Formula; Symmetry; Theory; Remark; Result
In2Zr6P3Se6; P63/m; r²SCAN; -; formation energy -1.40 eV/atom
(11-26)-oriented magnesium metastannate surface; No. 161; r²SCAN; may be polar; surface energy 1.88 J/m2
CrAu4Al; No. 47; r²SCAN; -; formation energy -0.18 eV/atom
LiSiSe2; P-1; r²SCAN; -; "density 3.50 g/cm³; cohesive energy 3.69 eV/atom"
Ti2Ga2O; No. 194; r²SCAN; -; formation energy -1.26 eV/atom
BiInF8; P-1; HSE06+D3; -; calculated band gap 4.44 eV
RbCu3O4; No. 123; r²SCAN+U+rVV10; -; "density 4.57 g/cm³; energy above competing phases 58 meV/atom"
Zn16Ge15Sb32Te; No. 81; HSEsol; -; formation energy -0.02 eV/atom